r2SCAN+U run on NaCa3Mn4HSi8O23 (P1), (010) surface (remark: may be polar) finished: surface energy = 1.0 J/m²
r2SCAN+rVV10 run on Li2AgAs (Cmcm) finished: density = 4.68 g/cm³, energy above competing phases = 49 meV/atom, cohesive energy = 2.87 eV/atom
r2SCAN+rVV10 run on K6MnSe4 (P6_3mc) finished: formation energy = -1.3 eV per atom
r2SCAN+rVV10 run on HgCd5Te6 (P31m) finished: binding energy of a hydrogen-like donor = 8.3 meV, orbital radius of a hydrogen-like donor = 75.9 Å, static permittivity that screens a point charge = 11.4